Q: What does B3LYP-D4/C-PCM give for the second transition state in the aqueous cleavage of the Si-H bond of Si-H at a corner of a ten-atom cage cut from silicon and capped with H, as on a (111) face (a cluster model of silicon) by F⁻ with NH4⁺ (3 further explicit waters, etchant at 1 mol/L, its parts already together, associative path; at this point: Si-H breaks and H transfer)?
A: The Si-H bond distance (bond to the leaving group) is 2.170 angstrom and the modulus of the imaginary frequency ω$_{i}$ is 1164 cm^-1.

Q: What does B3LYP-D4/C-PCM give for the first intermediate in the aqueous cleavage of the Si-H bond of SiH(NH2)2-H (a cluster model of hydrogen-rich nitride or polysilazane) by F⁻ (3 further explicit waters, etchant at 1 mol/L, associative path; at this point: adduct)?
A: The Si-H bond distance (bond to the leaving group) is 1.485 angstrom, the Si–O bond distance (new bond) is 1.708 angstrom and the angle between the newly bound group and the leaving group at the reaction center is 97 °.

Q: What does ωB97X-D3(BJ) give for the homogeneous gas reaction in which SiHCl$_{3}$ and SiF$_{4}$ swap ligands to yield SiCl$_{3}$F and SiHF$_{3}$?
A: The length of the reacting Si–H bond in the first reactant is 1.47 angstrom, the MBO of the reacting Si–H bond in reactant 1 is 0.94, the q$_{Hirshfeld}$(Si) in the first reactant is 0.35 e, the length of the silicon–fluorine bond that reacts in the second reactant is 1.57 angstrom, the MBO of the reacting Si–F bond in reactant 2 is 1.20 and the Hirshfeld charge at the Si center of the second reactant is 0.69 e.

Q: What does B3LYP-D4/C-PCM give for the intermediate in the aqueous cleavage of the Si-H bond of SiH(GeH3)2-H (a cluster model of SiGe) by HF2⁻ with NH4⁺ (3 further explicit waters, etchant at 1 mol/L, its parts already together, associative path; at this point: adduct)?
A: The Si-H bond distance (bond to the leaving group) is 1.486 angstrom, the Si–F bond distance (new bond) is 1.857 angstrom and the angle between the newly bound group and the leaving group at the reaction center is 88 °.